Simulation summary

Within r2SCAN+rVV10, amorphous Zn₂₄.₇In₂₀.₂O₅₅.₁ (remark: a learned potential made the glass) is found to have a density ρ of 6.195 g/cm^3, a tensile modulus of 97.4 GPa, an avg. CN of cations of 4.77, a bond length (mean) of 2.073 angstrom and an energy of formation of -1.64 eV atom⁻¹. amorphous GeSiSbSe (atomic ratio Ge:Si:Sb:Se = 15:28:9:48) was studied in r2SCAN+rVV10 (remark: a learned potential made the glass), where its density ρ equals 3.959 g/cm^3, its tensile modulus equals 27.4 GPa, its mean number of nearest neighbours equals 2.96, its bond length (mean) equals 2.409 angstrom and its energy of formation equals -0.197 eV atom⁻¹. amorphous SiSbTeSe (atomic ratio Si:Sb:Te:Se = 10:12:19.5:58.5) was studied in a learned potential, where its density ρ equals 4.564 g/cm^3 and its number density of atoms equals 31.06 atoms/nm³. Within r2SCAN+rVV10, Ta$_2$O$_5$–ZrO$_2$–TiO$_2$ glass (23.5 mol% Ta$_2$O$_5$, 40.7 mol% ZrO$_2$, 35.8 mol% TiO$_2$) (remark: a learned potential made the glass) is found to have a density ρ of 6.248 g/cm^3, a tensile modulus of 114 GPa, an avg. CN of cations of 6.04, a bond length (mean) of 2.028 angstrom and an energy of formation of -3.29 eV atom⁻¹. amorphous GeAsSe (atomic ratio Ge:As:Se = 26:18:56) was studied in r2SCAN+rVV10 (remark: a learned potential made the glass), where its density ρ equals 4.328 g/cm^3, its tensile modulus equals 17.6 GPa, its mean number of nearest neighbours equals 2.70, its bond length (mean) equals 2.410 angstrom and its energy of formation equals -0.132 eV atom⁻¹. Within r2SCAN+rVV10, amorphous Ta61Ti39 oxide (remark: a learned potential made the glass) is found to have a density ρ of 6.456 g/cm^3, a tensile modulus of 102 GPa, an avg. CN of cations of 5.63, a bond length (mean) of 1.952 angstrom and an energy of formation of -3.11 eV atom⁻¹. amorphous AsTeSe (atomic ratio As:Te:Se = 8:35:57) was studied in r2SCAN+rVV10 (remark: a learned potential made the glass), where its density ρ equals 4.924 g/cm^3, its tensile modulus equals 15.4 GPa, its mean number of nearest neighbours equals 2.21, its bond length (mean) equals 2.554 angstrom and its energy of formation equals 0.0806 eV atom⁻¹. amorphous Hf76Si24 oxide was studied in r2SCAN+rVV10 (remark: a learned potential made the glass), where its density ρ equals 7.666 g/cm^3, its tensile modulus equals 126 GPa, its avg. CN of cations equals 5.79, its bond length (mean) equals 2.024 angstrom and its energy of formation equals -3.52 eV atom⁻¹.